DFT results

Q: What does r2SCAN give for Ge1 Hf1 O6 Zn2 in P21/c?
A: The energy of formation is -2.3 eV/atom.

Task: estimate the r2SCAN result for N2 Rb1 in Immm.
Answer: energy of formation -0.2 eV/atom

Q: What does r2SCAN give for Al3 N5 Ni1 Si1 in P2221?
A: The energy of formation is -1.2 eV/atom.

Q: What does r2SCAN give for Nd2 O9 Tb4 in C2/m?
A: The energy of formation is -3.8 eV/atom.

Task: estimate the r²SCAN+U result for Cu2 La2 O5 in P42/m.
Answer: energy of formation -2.4 eV/atom

Q: What does PBEsol give for V4AlC4 in I4/m?
A: The energy of formation is -0.4 eV/atom.

Q: What does r2SCAN give for Be5 Ca1 P4 in P63mc?
A: The energy of formation is -0.5 eV/atom.

Task: estimate the r2SCAN result for epsilon1-Cu3Ge in Pmmn.
Answer: energy of formation 0.0 eV/atom

Task: estimate the r2SCAN result for PdTe2 (palladium ditelluride) in Fd-3m.
Answer: energy of formation -0.3 eV/atom
As measured, PdTe2 (P-3m1) has a formation enthalpy of -75.75 kJ/mol, or -0.2617 eV/atom (298.15 K, solution calorimetry).

Task: estimate the r²SCAN+rVV10 result for Fe1 Sc2 Te4 in P2/m.
Answer: energy of formation -1.0 eV/atom

Task: estimate the r2SCAN result for Cu1 Ga1 Ti6 in Pmm2.
Answer: energy of formation -0.1 eV/atom

Task: estimate the r2SCAN result for Co4 Mo4 Si7 in I4/mmm.
Answer: energy of formation -0.4 eV/atom